DFT results

Task: estimate the HSE06 on r²SCAN geometries result for an O atom (of a hydroxyl; neighbours Zn at 1.95 Å (which has 4 O), In at 2.19 Å (6 O); H at 0.963 Å; 0.96 Å from the defect) at interstitial H (charge -1; as a hydroxyl; nearest metals Zn at 2.5 Å, Ga at 2.7 Å, In at 2.9 Å, Ga at 3.3 Å and Ga at 3.6 Å) in low-density a-InGaZnO4 model with ρ = 5.24 g·cm⁻³ (remark: such values missed their lab check; a learned potential made the glass; metals trap two of the electrons, and in HSE06 such forms are almost never as stable as charge +1; includes a lasting rearrangement of the glass).
Answer: C_Q(¹⁷O) -7.48 MHz and η (EFG) 0.87